Formula  Symmetry  Functional  Width of the energy range where the principal components of Re ε differ in sign [eV]  Absorptive part ε2 of the interband dielectric function averaged from 800 to 2500 nm
Ir3RhSi4Y2  P-4m2  r2SCAN meta-GGA  0.00  36
AgSn5  Cmmm  r2SCAN meta-GGA  0.00  72
Au4SnSb3  Imm2  r2SCAN meta-GGA  0.00  48
MgAu2Zn2Ga2  C2/m  r2SCAN meta-GGA  0.00  23
RhTa4W  P4/mmm  r2SCAN meta-GGA  0.00  49
Cu2Sc3Zr  P4mm  r2SCAN meta-GGA  0.00  39
Sr2AgSi  P21/m  r2SCAN meta-GGA  0.01  14
AlGa4Y  Pmma  r2SCAN meta-GGA  0.00  85